compound, space group, case, theory, remark, result
MgAl2O4 spinel, Fd-3m, ruthenium at an interstitial site, r2SCAN with HSE06 band edges, a lower state may be missing; less sure for a partly filled d or f shell; the host's gap may be too narrow, transition level above valence band (0/-1) 5.52 eV; transition level below conduction band (0/-1) 1.67 eV; transition level above valence band (-1/-2) 6.63 eV; transition level below conduction band (-1/-2) 0.56 eV
ordered Hf0.5Zr0.5O2, Pc, "fluorine–scandium complex (F_O–Sc_Hf), ordered alloy, ground-state structure in each charge state", HSE06, its two charges lie on unlike sites or axes; not checked against measurements, transition level above valence band (-1/-2) 5.51 eV; pressure coefficient of the transition level's height above the valence band (-1/-2) 19 meV/GPa; pressure coefficient of the transition level's depth below the conduction band (-1/-2) -8 meV/GPa
4H-SiC, P63mc, "Sc on Si's site next to interstitial C, on the quasi-cubic site of Si, net spin 0 μB at charge +1 and 1 μB at charge 0", HSE06, -, transition level above valence band (+1/0) 1.59 eV; transition level below conduction band (+1/0) 1.55 eV
zinc-blende GaAs, F-43m, "beryllium–vacancy complex (Be_Ga–V_Ga), overall spin moment 0 μB when the defect charge is 0, 1 μB when it is -1, metastable arrangement when it is -1", HISS, the same atoms are lower as another defect; the spin is unsure; may be a broken-symmetry spin state; this method missed its lab check, transition level above valence band (0/-1) 0.48 eV; transition level below conduction band (0/-1) 1.24 eV
α-quartz GeO2, P3_121, "aluminum–aluminum complex (Al_Ge–Al_Ge), lowest-energy configuration for each charge state", HSE06, the pair may not be bound; not checked against measurements, transition level above valence band (-1/-2) 3.13 eV; pressure coefficient of the transition level's height above the valence band (-1/-2) -28 meV/GPa; pressure coefficient of the transition level's depth below the conduction band (-1/-2) 84 meV/GPa
wurtzite AlN, P63mc, "B on Al's site next to Y on Al's site, in its lowest form at each charge", r²SCAN, not checked against measurements, transition level above valence band (+1/0) 0.41 eV; pressure coefficient of the transition level's height above the valence band (+1/0) -16 meV/GPa; pressure coefficient of the transition level's depth below the conduction band (+1/0) 58 meV/GPa
ordered PbZr0.5Ti0.5O3, R3m, "iridium dopant on a lead site, at the 3a Wyckoff position with 9 O nearest neighbours, average distance 2.77 Å", HSE06, "a lower state may be missing; spin-orbit coupling matters here, and is left out; less sure for a partly filled d or f shell; the host's gap is unsure", transition level above valence band (+4/+2) 0.59 eV; transition level below conduction band (+4/+2) 3.33 eV; transition level above valence band (0/-1) 1.87 eV; transition level below conduction band (0/-1) 2.05 eV
m-HfO2, -, "silicon–silicon complex (Si_Hf–Si_Hf), total spin moment of 1 μB in the +1 charge state and 0 μB in the 0 charge state", DD-r2SCAN, -, transition level above valence band (+1/0) 1.38 eV; transition level below conduction band (+1/0) 5.20 eV
ordered In0.25Al0.75P, P-43m, "tungsten at an interstitial site, atomically ordered alloy", HSE06, "a lower state may be missing; spin-orbit coupling matters here, and is left out; less sure for a partly filled d or f shell; a charge may not be stable; the host's gap may be too narrow; this method missed its lab check", transition level above valence band (+3/+2) 0.22 eV; transition level below conduction band (+3/+2) 2.18 eV
stibnite Sb2S3, Pnma, "C on Sb's site, on the 4c site with 5 S neighbours at a mean 2.70 Å", HSE06, a charge may not be stable; not checked against measurements, transition level above valence band (+1/0) 1.38 eV; transition level below conduction band (+1/0) 0.46 eV; transition level above valence band (0/-1) 1.57 eV; transition level below conduction band (0/-1) 0.27 eV
ζ-Nb2O5, -, chromium at an interstitial site, HSE06, a lower state may be missing; less sure for a partly filled d or f shell; a charge may not be stable; the host's gap is unsure; this method missed its lab check, transition level above valence band (+3/+2) 3.72 eV; transition level below conduction band (+3/+2) 0.36 eV; transition level above valence band (+2/+1) 3.79 eV; transition level below conduction band (+2/+1) 0.29 eV
diamond cubic Si, Fd-3m, "interstitial Si, net spin 0 μB at charge 0 and 1 μB at charge -1", r²SCAN, one charge would lose its carrier to a band; this method missed its lab check, transition level above valence band (0/-1) 0.79 eV; transition level below conduction band (0/-1) -0.01 eV
B atom at an interstitial site inside a suspended 1T-HfS2 monolayer, -, -, rev-vdW-DF2, a carrier spreads over the cell; such values missed their lab check, transition level above valence band (+1/0) 0.98 eV; transition level below conduction band (+1/0) 0.24 eV; transition level relative to the vacuum level (+1/0) -5.54 eV; transition level above valence band (0/-1) 1.44 eV; transition level below conduction band (0/-1) -0.22 eV; transition level relative to the vacuum level (0/-1) -5.08 eV
baddeleyite (ZrO2), -, "carbon–chlorine complex (C_O–Cl_O), lowest-energy configuration for each charge state", DD-r2SCAN, its two charges lie on unlike sites or axes; not checked against measurements, transition level above valence band (+3/-1) 3.26 eV; pressure coefficient of the transition level's height above the valence band (+3/-1) 29 meV/GPa; pressure coefficient of the transition level's depth below the conduction band (+3/-1) -27 meV/GPa
cubic Y2O3, -, "calcium–vacancy complex (Ca_Y–V_O), lowest-energy configuration for each charge state", r²SCAN, not checked against measurements, transition level above valence band (0/-1) 3.90 eV; pressure coefficient of the transition level's height above the valence band (0/-1) 12 meV/GPa; pressure coefficient of the transition level's depth below the conduction band (0/-1) 15 meV/GPa
Si2CN4, Aea2, magnesium dopant on a carbon site, G₀W₀@r2SCAN + r2SCAN relaxation energies, the host's gap may be too narrow; not converged with the cell's size; not checked against measurements, transition level above valence band (+2/+1) 2.84 eV; transition level above valence band (-1/-2) 3.87 eV